DFT results

compound & system & method & remark & nuclear quadrupole coupling constant C_Q of ¹⁷O [MHz] \\
\hline
InGaZnO₄ quenched into the amorphous state at 270 K ps⁻¹ & O atom (bonded to 1 Ga and 2 Zn at 1.81 to 2.02 Å), defect-free quenched configuration #5 & r²SCAN with semicore states & such values missed their lab check; a learned potential made the glass & 4.34 \\